Calculated properties

Mn3Cr2Sn(PO4)6 (space group P1) by r²SCAN+U → 24 component of the elastic stiffness tensor in Voigt notation -19.0 GPa, 25 component of the elastic stiffness tensor in Voigt notation -9.3 GPa, 26 component of the elastic stiffness tensor in Voigt notation -6.8 GPa, 34 component of the elastic stiffness tensor in Voigt notation -11.7 GPa, 35 component of the elastic stiffness tensor in Voigt notation -7.7 GPa, 36 component of the elastic stiffness tensor in Voigt notation -11.3 GPa
MgNi3(P2O7)2 (space group P21/c) by r²SCAN+U → Mg-site V_zz 2.49 ×10²¹ V/m², Mg quadrupolar asymmetry parameter η_Q 0.04, Mg NQCC (absolute value) 12.0 MHz, highest-frequency Mg NQR line 3.59 MHz
Tl2HfSe3 (space group P21/m) by r²SCAN+rVV10 → 11 component of the elastic stiffness tensor in Voigt notation 62.1 GPa, 12 component of the elastic stiffness tensor in Voigt notation 16.9 GPa, 13 component of the elastic stiffness tensor in Voigt notation 29.3 GPa, 22 component of the elastic stiffness tensor in Voigt notation 78.9 GPa, 23 component of the elastic stiffness tensor in Voigt notation 19.8 GPa, 33 component of the elastic stiffness tensor in Voigt notation 45.9 GPa
Na6CaBr8 (space group Fm-3m) by r²SCAN+rVV10 shifted to the HSE06 gap → direct absorption edge (α = 10 μm⁻¹) 6.39 eV, α at 589 nm (direct transitions only) 0.00 per μm, theoretical maximum power conversion efficiency of a 0.5 μm thick solar cell from direct absorption 0.0 %